Calculated properties

We ran transition-state theory on r²SCAN+rVV10 on a single Sn adatom at a B step (with a triangular microfacet) of Ag(111) (remark: this method missed its lab check on barriers; the adatom is metastable, as it's lower once it enters or rearranges the surface) and found that its rate per path of hopping along the step's foot (25 °C) is 2.5e+06 s⁻¹, its rate per path of hopping along the step's foot (100 °C) is 3.6e+07 s⁻¹, its rate per path of hopping along the step's foot (250 °C) is 7.8e+08 s⁻¹ and its rate per path of hopping along the step's foot (400 °C) is 4.3e+09 s⁻¹.